crystal  case  theory  remark  bond dissociation enthalpy at 298 K [kJ/mol]
gas-phase reaction Zr(OMe)4(NCMe) → Zr(OMe)4 + MeCN  NCMe: acetonitrile  CCSD(T)//PBE0-D3(BJ)  not checked against measurements  25.9